Calculated properties

C dangling bond back-bonded to three Si atoms near the SiO<sub>2</sub>/4H-SiC(1-100) interface, 1.4 Å into the 4H-SiC from interface 2
functional: HSE06
remark: one site in one model; this method missed its lab check
C-13 Fermi contact hyperfine constant A<sub>iso</sub> of the most spin-polarized atom, charge state 0: 95.4 MHz